Calculated properties

When SrCaCd4Se6 (C2) is calculated with optB88-vdW, the calculated band gap E_g is 0.78 eV.
We ran HISS on CdZn₄S₃Te₂ (R3m, #160) (-1.5% isotropic strain within the (11-20) plane) and found that its calculated band gap E_g is 1.67 eV.
We ran HSE06 hybrid DFT on CaIr3B (Pm-3m) and found that its calculated band gap E_g is 0.00 eV.
We ran BEEF-vdW on AlB₂N₃ (Imm2, #44) and found that its calculated band gap E_g is 3.38 eV.
We ran r2SCAN+rVV10 on YPdP (P6₃/mmc, #194) (+3% isotropic strain within the (0001) plane) and found that its calculated band gap E_g is 0.00 eV.
We ran HSE12s on YRuAl₂ (Cmcm, #63) and found that its calculated band gap E_g is 0.00 eV.
When cesium hexafluoroosmate(V) (CsOsF₆) (R-3, #148) (-3% uniaxial strain parallel to [1-100]) is calculated with r2SCAN0, the calculated band gap E_g is 5.02 eV.
We ran DD-RSH-CAM on magnesium metasilicate (MgSiO₃) (C2/m, #12) (+0.8% isotropic strain within the (001) plane) and found that its calculated band gap E_g is 8.79 eV. As measured, unstrained MgSiO3 (enstatite, Pbca) has a band gap of 8.8 eV (300 K, normal-incidence specular reflectance).
We ran DSH on Cd₂SnZn₂Te₅ (Imm2, #44) and found that its calculated band gap E_g is 1.60 eV.
When corundum-type indium oxide is calculated with DFT-LDA, the calculated band gap E_g is 1.10 eV. In experiments on it, the optical gap is 3.7 eV (corundum (α)).
When ScInCu₂O₄ (P-3m1, #164) (superlattice, 1/1 stacking) is calculated with SCAN+rVV10, the calculated band gap E_g is 1.04 eV.
We ran HISS on ordered Mg₀.₆Zn₀.₄Se (I-4m2, #119) and found that its calculated band gap E_g is 3.44 eV.
We ran HSE06 hybrid DFT on face-centered cubic palladium (-0.75% isotropic strain within the (111) plane) and found that its calculated band gap E_g is 0.00 eV. In experiments on unstrained Pd (Fm-3m), the band gap is 0 eV (a metal, no gap).
When bismuth tungstate (Bi₂WO₆) (Aea2, #41) (pressure: 6 GPa) is calculated with HSE06 hybrid DFT, the calculated band gap E_g is 2.86 eV.
When CuAu-I ordered InGaAs2 (P-4m2) is calculated with HSE06 hybrid DFT, the calculated band gap E_g is 0.68 eV. In the lab, Ga0.5In0.5As (alloy, F-43m) shows a band gap of 0.81 eV.
We ran DFT (PBEsol) on Ti₃Fe₃Ir₃InGa₂ (Imm2, #44) and found that its calculated band gap E_g is 0.00 eV.
We ran PBE0-1/3 on MgPb₃SnS₅ (R3m, #160) and found that its calculated band gap E_g is 1.41 eV.
When CdY₃N (Pm-3m, #221) is calculated with HSE06 hybrid DFT, the calculated band gap E_g is 0.00 eV.
When Pb3SnSe4 (R-3m) is calculated with HSE06 hybrid DFT, the calculated band gap E_g is 0.47 eV.
We ran DFT-LDA on Ru₂GeGa (P4/mmm, #123) and found that its calculated band gap E_g is 0.00 eV.
We ran r2SCAN meta-GGA on half-Heusler TiIrAs (F-43m) and found that its calculated band gap E_g is 1.13 eV.
We ran HSE06 hybrid DFT on MgCdZn₂Se₄ (R3m, #160) and found that its calculated band gap E_g is 2.01 eV.
We ran r2SCAN+D3(BJ) on Al₅Sn (Cmmm, #65) (lattice parameters set to Al₅Ge values) and found that its calculated band gap E_g is 0.00 eV.
We ran r2SCAN+rVV10 on LaIrBiO₆ (P312, #149) and found that its calculated band gap E_g is 0.00 eV.